DFT results

r2SCAN+rVV10 predicts that Pb<sub>21</sub>V<sub>7</sub>O<sub>27</sub>(PO<sub>4</sub>)<sub>7</sub>Te in R3 has a density of 7.38 g/cc, an energy above the lowest-energy combination of other phases of 38 meV atom⁻¹ and a cohesion energy of 5.15 eV per atom.
r2SCAN+rVV10 predicts that RhZnSb in F-43m has a density of 8.69 g/cc, an energy above the lowest-energy combination of other phases of 122 meV atom⁻¹, a cohesion energy of 3.78 eV per atom and a DOS at the Fermi level of 0.48 per eV per atom.